Compound; Space group; System; Theory; Remark; Substitution energy [eV]
Mg2Cd4Se5Te; P3m1, No. 156; Be_Mg (next to 3 Se and 1 Te), on 1 of 8 sublattice sites; PET-MAD-S 1.6 (machine-learned potential); -; 1.8
C15 ZrCr2; Fd-3m, No. 227; Y_Zr, on 1 of 8 sublattice sites; PET-OMAD-S (machine-learned potential); -; 1.3
SrMgRh2Ge2; P4mm, No. 99; As_Ge (site 1 of 2), on 1 of 8 sublattice sites; PBEsol; -; -0.2
1T-TiS2; -; Lu_Ti, on 1 of 9 sublattice sites; HSE06+D3(BJ); doubtful: it includes the strain energy of another functional's geometry; 0.2
MgZn3Sn2O8; C2/m, No. 12; N_O (next to 1 Mg, 2 Sn and 1 Zn), on 1 of 16 sublattice sites; SevenNet-0+D3(BJ) (machine-learned potential); -; 4.4
ZrNiInSe3; Cmcm, No. 63; Co_Ni, on 1 of 6 sublattice sites; r2SCAN; doubtful: the cells may differ in a second way, such as a distortion that only some of them made, so their differences needn't come from the stated change; -0.2
La2Ir3AgSb4; C222, No. 21; Sn_Sb (site 3 of 3), on 1 of 12 sublattice sites; PBEsol; -; 0.2
gray tin (Sn); -; Nb_Sn, on 1 of 32 sublattice sites; r2SCAN; -; 3.2
HfPtSi; Pnma, No. 62; Sc_Hf, on 1 of 8 sublattice sites; vdW-DF3-opt1; doubtful: it includes the strain energy of another functional's geometry; -0.2
spinel ZnGa2O4; Fd-3m; Rh substituting for Zn, 1 in 4; r2SCAN; -; 4.1
TiSiC2; R3m, No. 160; vanadium substitutional on Ti (site 2 of 2), on 1 of 8 sublattice sites; r2SCAN; -; 0.8
tetragonal CsRbBr₂F₂; I4mm; potassium atom occupying a rubidium lattice site, 1 out of 5; r²SCAN+D3(BJ)-ATM; -; 0.1
MgGeAs2; I-42d, No. 122; Cu_Mg, on 1 of 8 sublattice sites; LDA; doubtful: it includes the strain energy of another functional's geometry; 1.6
delafossite PdCoO2; R-3m, No. 166; As_O, on 1 of 14 sublattice sites; r2SCAN; -; 5.2
nine-layer rhombohedral BaRuO3; -; Ca_Ba (site 2 of 2), on 1 of 6 sublattice sites; r2SCAN; -; 0.9
Lu2Ge2O7; C2/m, No. 12; N_O (site 3 of 3), on 1 of 21 sublattice sites; HSE06; -; 5.1
W2C; Pbcn; P substituting for C, 1 in 8; MS2; doubtful: it includes the strain energy of another functional's geometry; 2.5
TaW2Mo3; P4/mmm, No. 123; Ti_Ta, on 1 of 4 sublattice sites; r²SCAN+SOC; doubtful: it includes the strain energy of another functional's geometry; 0.0
Y2Pt9Sb; P4/mmm, No. 123; Zr_Y, on 1 of 4 sublattice sites; PBEsol; -; -0.3
stibnite Sb2S3; Pnma, No. 62; Ge_S (2-fold site), on 1 of 24 sublattice sites; PET-OMat-S (machine-learned potential); doubtful: it includes the strain energy of another functional's geometry; 1.4
Ga2Se5; I4/m, No. 87; Si_Ga, on 1 of 8 sublattice sites; r2SCAN; -; 1.6
MgCd7Te8; Fmm2, No. 42; As_Te (site 1 of 4), on 1 of 24 sublattice sites; LDA; doubtful: it includes the strain energy of another functional's geometry; 1.4
La2Pd3ZnSn4; C222, No. 21; Sb_Sn (site 1 of 3), on 1 of 12 sublattice sites; PET-OMAD-S (machine-learned potential); -; 0.0
chalcopyrite CuGaS2; I-42d; Sb substituting for Cu, 1 in 8; PBEsol; -; 3.0
Sr2IrCoSi2; P-4m2, No. 115; Pt_Ir, on 1 of 4 sublattice sites; PET-OMat-S (machine-learned potential); -; -0.1
Cd2InVAs4; I-4, No. 82; Ti_V, on 1 of 4 sublattice sites; PET-OMAD-S (machine-learned potential); -; -0.8
Hf3Si2; P4/mbm, No. 127; Cu_Hf (6-fold site), on 1 of 18 sublattice sites; rev-vdW-DF2; doubtful: it includes the strain energy of another functional's geometry; 3.0
Y4InSnC2; P-6m2; Si substituting for In, 1 in 4; HSE06; doubtful; 0.3
β-MoGe2; I4/mmm, No. 139; Pt_Ge, on 1 of 18 sublattice sites; HSE06; -; 1.6
TaNb2C2; R-3m, No. 166; Sc_Nb, on 1 of 14 sublattice sites; r2SCAN; -; -0.3
HfZrInAl; P4mm, No. 99; Ge_Al, on 1 of 8 sublattice sites; HSE06; doubtful: it includes the strain energy of another functional's geometry; -0.3
ZrNb2WN4; P3m1; Mo substituting for Nb (site 1 of 2), 1 in 8; PET-OMat-S (machine-learned potential); -; 1.7